Computed values

1. tetragonal La₄Sc in I4/mmm, #139, (101) surface plane, 10.7 Å slab: DFT (r2SCAN) workfunction 2.87 eV
2. orthorhombic TaNb₂N₃ in Imm2, #44, vanadium atom occupying a Nb lattice site (site 2 of 2), on 1 of 8 sublattice sites: DFT (r2SCAN) unit cell dimension a 2.933 Å, length of lattice vector b 17.16 Å, lattice parameter c 5.081 Å, mean distance between the dopant and its 6 nearest neighbours 2.190 Å, relative change in mean atomic volume -1.591 %
3. cubic HfFeCoGa in F-43m, #216: DFT (r2SCAN) electronic density of states near the Fermi level (within about 0.4 eV) 0.289 states/eV per atom
4. cubic Li₃AlCu₁₂ in Im-3m, #229: DFT (r2SCAN) electronic density of states near the Fermi level (within about 0.4 eV) 0.302 states/eV per atom, E_mix (ref. LiCu₃ and AlCu₃, both Pm-3m) -9.487 meV atom⁻¹
5. orthorhombic Pt₅Ag in Cmmm, #65, (010) surface plane, 11.8 Å slab: DFT (r2SCAN) workfunction 5.73 eV
6. monoclinic CaFeSbO₅ in C2/c, #15, Cd atom occupying a Fe lattice site, on 1 of 4 sublattice sites: DFT (r2SCAN) net spin magnetisation per cell 6 μ_B, largest local magnetic moment (spin contribution) 3.836 μ_B
7. tetragonal RuRhNiAl₃ in P4mm, #99, Pb atom occupying an Al lattice site (next to 6 Al, 4 Ni and 4 Ru), Pb doping level: 8.33%: DFT (PBEsol) electronic density of states near the Fermi level (within about 0.4 eV) 0.343 states/eV per atom
8. trigonal Cs₂CoS₂F in P-3m1, #164, neutral Co on the S site, pure-element reservoirs, 24-atom supercell: DFT (r2SCAN) (remark: doubtful) formation energy E_f 2.58 eV
9. Pd8Zn2As in Immm, neutral Pd vacancy (next to 8 Pd and 4 Zn), 33-atom cell: DFT (r2SCAN) average outward movement of the atoms coordinating the defect site -0.057 Å, maximum change in position of a host atom 0.236 Å
10. monoclinic Cr₂In₄Se₇S in Cm, #8: hybrid DFT (HSE06) (remark: doubtful: it includes the strain energy of another functional's geometry) E_mix (ref. CrIn₂Se₄ and CrIn₂S₄, both Imma) 5.683 meV atom⁻¹
11. monoclinic Zn₃CdSi₄As₈ in C2, #5: hybrid DFT (HSE06) E_mix (ref. ZnSiAs₂ and CdSiAs₂, both I-42d) 8.385 meV atom⁻¹
12. TaNb2 in Cmmm, neutral H interstitial, 24-atom cell, Ta-rich: hybrid DFT (HSE06) (remark: doubtful: it includes the strain energy of another functional's geometry) formation energy E_f -0.68 eV
13. tetragonal Ag₃BiSe₄ in I-42m, #121, Na atom occupying an Ag lattice site (site 1 of 2), on 1 of 12 sublattice sites: optPBE-vdW electronic density of states near the Fermi level (within about 0.4 eV) 0.579 states/eV per atom
14. rhombohedral BaCoF₆ in R-3m, #166: r2SCAN+rVV10 net magnetic moment μ 0.62 μ_B/atom
15. tetragonal Ir₃NiSi₂ in P-4m2, #115, neutral Ir on the Si site, supercell size: 24 atoms: DFT (r2SCAN) electronic density of states near the Fermi level (within about 0.4 eV) 0.605 states/eV per atom
16. orthorhombic TiMo₂TaSi₄ in Pmm2, #25, neutral Si vacancy (next to 4 Mo, 6 Si, 1 Ta and 1 Ti), pure-element reservoirs, 32-atom supercell: DFT (r2SCAN) formation energy E_f 1.90 eV
17. MgTi₂Ir₂, slab model of the (101) surface, slab thickness of about 11 Å, indexed in the ordered cell, Ir atoms nearest the surface replaced with Rh: optB88-vdW electronic density of states near the Fermi level (within about 0.2 eV) 0.758 states/eV per atom
18. TaWMo2Co12 in P-6m2, V substituting for Mo, 1 in 6: DFT (PBEsol) energy of substitution -0.37 eV
19. orthorhombic La₂Sc₂O₄SeS in Amm2, #38: r2SCAN+rVV10 (remark: doubtful: it includes the strain energy of another functional's geometry) E_mix (ref. LaScO₂Se and LaScO₂S, both Cmcm) 2.724 meV atom⁻¹
20. ZrMnGa5 in P4/mmm, neutral Zr-on-Ga antisite (11-fold site), 28-atom cell: DFT (PBEsol) electronic density of states near the Fermi level (within about 0.4 eV) 0.555 states/eV per atom, spin polarisation near the Fermi level -11.60 %, net spin magnetisation per cell 1.423 μ_B, largest local magnetic moment (spin contribution) 0.729 μ_B
21. tetragonal SrSeO₄ in I4₁/a, #88, (001) surface plane, 6.1 Å slab: DFT (r2SCAN) electron affinity χ 2.96 eV
22. tetragonal Pt₂Pd in I4/mmm, #139, (110) surface plane, 5.9 Å slab: DFT (r2SCAN) average distance from each atom to its closest neighbor 2.725 Å, slab thickness between the outermost nuclei 4.049 Å, minimum distance between any two atoms 2.710 Å
23. triclinic ZnN₆ in P1, #1: DFT (r2SCAN) unit cell dimension a 5.630 Å, length of lattice vector b 6.174 Å, lattice parameter c 7.158 Å
24. RhSbSe₄, P atom occupying a Se lattice site (next to 1 Rh and 2 Sb) in a sheet, on 1 of 24 sublattice sites: HISS (remark: doubtful) electron affinity χ 5.45 eV
25. antiperovskite Rb₃AuO, N atom occupying an O lattice site, on 1 of 7 sublattice sites: DFT (PBEsol) (remark: doubtful: the moment doesn't fit the electron count, so bands are partly filled on this k-mesh) net spin magnetisation per cell 1.301 μ_B, largest local magnetic moment (spin contribution) 1.156 μ_B
26. B2 YAl: DFT (r2SCAN) unit cell dimension a 3.601 Å, density 4.120 g/cm3, average distance from each atom to its closest neighbor 3.119 Å, mean bond length at the Y site for 8-fold coordination 3.119 Å [measured: a = 3.754 Å (CsCl type, 298 K); YAl (Cmcm): density = 3.921 g/cm³ (X-ray density)]
27. tetragonal Pt₂Ni in I4/mmm, #139, (001) surface plane, 11.0 Å slab: HSEsol electronic density of states near the Fermi level (within about 0.2 eV) 0.389 states/eV per atom, spin polarisation near the Fermi level -23.28 %, largest local magnetic moment (spin contribution) 1.330 μ_B
28. monoclinic BeHg₂ZnSeTe₃ in Pm, #6: DFT (PBEsol) density 6.970 g/cm3, average distance from each atom to its closest neighbor 2.496 Å, unit cell dimension a 6.089 Å, length of lattice vector b 4.285 Å, lattice parameter c 8.559 Å, ∠(a, c) of the conventional cell 90.21 degrees
29. MnP-type PtGe in Pnma: MS0 calculated bandgap 0.00 eV [measured: band gap = 0 eV (B31, a metal, no gap)]
30. hexagonal Hf₅NiSb₃ in P6₃/mcm, #193, neutral Ni vacancy, pure-element reservoirs, 36-atom supercell: DFT (r2SCAN) formation energy E_f 1.13 eV
31. monoclinic ZrSnSe₄ in P2/m, #10, 2D slab, 2 layers thick: vdW-DF-cx workfunction 6.07 eV
32. Nb10Ge7 in P-31m, (11-20) surface, 7.8 Å film: hybrid DFT (HSE06) (remark: doubtful: it includes the strain energy of another functional's geometry) surface formation energy 2.30 J/m²